{"compound": "zinc-blende SnC", "space_group": "F-43m", "system": "(110) surface, 5.3 Å film, hydrogen-capped", "method": "PBE", "ionization potential [eV]": 4.62}
{"compound": "monoclinic HfTiS4", "space_group": "P2/m, No. 10", "system": "two-dimensional (2D) nanosheet, 2-layer stack", "method": "r2SCAN", "electron affinity [eV]": 5.72}
{"compound": "InN", "space_group": "F-43m", "method": "LDA", "remark": "doubtful: it includes the strain energy of another functional's geometry", "energy of formation [eV per atom]": -0.19, "experiment": "InN (P63mc): formation enthalpy = -4.8 kcal/mol (298 K)"}
{"compound": "orthorhombic KNaTe", "space_group": "Pnma, No. 62", "system": "(001) surface plane, 9.4 Å thin film", "method": "PBE+D4", "electron affinity [eV]": 1.74}
{"compound": "natisite-type lithium titanosilicate", "method": "MACE-MPA-0 (machine-learned potential)", "energy of formation [eV per atom]": -2.86}
{"compound": "monoclinic ZrO2", "space_group": "P21/c", "system": "(010) surface, 5.2 Å film", "method": "SevenNet-l3i5 (machine-learned potential)", "surface energy [J/m²]": 1.97, "experiment": "ZrO2 (monoclinic, P21/c): mean surface energy = 3.4 J/m² (surface enthalpy, anhydrous surface, averaged over facets, calorimetry on nanoparticles)"}
{"compound": "monoclinic CoPtSi2", "space_group": "P2_1, No. 4", "method": "PBE", "density of states within about 0.2 eV of the Fermi level [states/eV per atom]": 0.399}
{"compound": "rhombohedral Ti2Mo2C3", "space_group": "R3m, No. 160", "system": "neutral antisite Mo on the Ti sublattice (MoTi) (site 2 of 2), supercell of 28 atoms", "method": "PBEsol", "mean outward shift of the defect site's first shell of neighbours [Å]": 0.008, "largest shift of a host atom [Å]": 0.028}
{"compound": "CoNi", "space_group": "R-3m", "system": "(10-10) surface, 4.9 Å film", "method": "optB88-vdW", "surface energy [J/m²]": 2.91}
{"compound": "MoSSe", "space_group": "Cm", "method": "PBE+D3(BJ)", "theoretical smallest direct gap [eV]": 1.360}
{"compound": "ZrTiPd2Si4", "space_group": "Pm", "system": "As substituting for Si (site 1 of 4), 1 in 16", "method": "r2SCAN", "density of states within about 0.4 eV of the Fermi level [states/eV per atom]": 0.339}
{"compound": "trigonal RuCu2Al6", "space_group": "P-3m1, No. 164", "system": "(10-10) surface plane, 3.5 Å thin film", "method": "PBE", "remark": "doubtful", "density of states within about 0.2 eV of the Fermi level [states/eV per atom]": 0.453}
{"compound": "rutile magnesium difluoride", "space_group": "P4_2/mnm, No. 136", "system": "(001) surface plane, 10.7 Å thin film", "method": "PET-MAD-S 1.6 (machine-learned potential)", "surface energy [J/m²]": 1.19}
{"compound": "Mo2NiB2", "space_group": "Immm", "system": "(010) surface, 6.7 Å film", "method": "r2SCAN", "work function [eV]": 5.10}
{"compound": "monoclinic Ga2Sc3InN6", "space_group": "Cm, No. 8", "method": "LAK", "remark": "doubtful: it includes the strain energy of another functional's geometry", "energy of formation [eV per atom]": -1.02}
{"compound": "hexagonal La3AgGeS7", "space_group": "P6_3, No. 173", "method": "PBE", "lattice constant a [Å]": 10.50, "lattice constant c [Å]": 5.898, "experiment": "a = 10.423 Å (hexagonal)"}
{"compound": "rhombohedral indium gallium zinc oxide", "space_group": "R3m, No. 160", "system": "neutral vacancy on the O sublattice (VO) (next to 1 Ga and 3 In), 28-atom cell, chemical potentials of the pure elements", "method": "PBE", "defect formation energy [eV]": 4.12}
{"compound": "wurtzite aluminium arsenide", "system": "substitutional Sn impurity at the Al site (SnAl), 1/24 substitution", "method": "PBE", "remark": "doubtful", "net spin moment of the cell [μB]": 0.000, "largest spin moment on one atom [μB]": 0.000}
{"compound": "NbMoS4", "space_group": "Cm", "system": "sheet, 1 layer", "method": "rVV10", "density of states within about 0.2 eV of the Fermi level [states/eV per atom]": 0.554}
{"compound": "TaS2", "system": "sheet", "method": "PBEsol", "lattice constant a [Å]": 3.298, "mean distance to the nearest neighbour [Å]": 2.460, "height between the outermost atoms [Å]": 3.115, "mean distance from Ta to its 6 nearest neighbours [Å]": 2.460}
{"compound": "hexagonal dimanganese phosphide", "space_group": "P-62m, No. 189", "system": "(10-10) surface plane, 5.2 Å thin film", "method": "PET-OMat-S (machine-learned potential)", "surface energy [J/m²]": 1.91}
{"compound": "TiNiSi2", "system": "(100) film, about 8 Å thick (on the ordered crystal's own axes), with Ta for the outermost Ti", "method": "PBEsol", "work function [eV]": 4.52}
{"compound": "rhombohedral GaSc2AlO6", "space_group": "R3, No. 146", "method": "LDA", "remark": "doubtful", "hole mass (harmonic mean over directions) [m_e]": 2.485}
{"compound": "GeSi5", "space_group": "P3m1", "system": "(11-20) surface, 3.9 Å film, hydrogen-capped", "method": "HSE06@PBE", "electron affinity [eV]": 2.63}
{"compound": "tetragonal Ge2SiC", "space_group": "P-4m2, No. 115", "system": "substitutional P impurity at the Si site (PSi), 1/8 substitution", "method": "rev-vdW-DF2", "density of states within about 0.4 eV of the Fermi level [states/eV per atom]": 0.133}
{"compound": "In3PSb2", "space_group": "P3m1", "method": "PBE", "density of states within about 0.2 eV of the Fermi level [states/eV per atom]": 0.051}
{"compound": "hexagonal BiCu", "space_group": "P6_3/mmc, No. 194", "system": "(11-20) surface plane, 4.4 Å thin film", "method": "WC", "surface energy [J/m²]": 0.73}
{"compound": "ZrTiS4", "space_group": "P-3m1", "system": "neutral Zr vacancy, 24-atom cell", "method": "vdW-DF-C09", "remark": "doubtful: the moment doesn't fit the electron count, so bands are partly filled on this k-mesh", "net spin moment of the cell [μB]": 1.808, "largest spin moment on one atom [μB]": 0.284}
{"compound": "SnSiO4", "space_group": "Cmmm", "system": "(010) surface, 16.1 Å film", "method": "HSE06@PBE", "theoretical smallest direct gap [eV]": 3.341}
{"compound": "La2Ni2Ga3Al", "space_group": "Cmmm", "system": "(100) surface, 10.6 Å film", "method": "r2SCAN", "work function [eV]": 3.90}
{"compound": "monoclinic GeSi2N4", "space_group": "Pm, No. 6", "system": "substitutional Sb impurity at the Si site (SbSi) (site 3 of 4), 12.5% Sb substitution", "method": "PBE", "remark": "doubtful", "net spin moment of the cell [μB]": 0.500, "largest spin moment on one atom [μB]": 0.077}
{"compound": "CdHgZnTe3", "space_group": "Imm2", "system": "(010) surface, 6.7 Å film", "method": "PBE", "ionization potential [eV]": 5.00}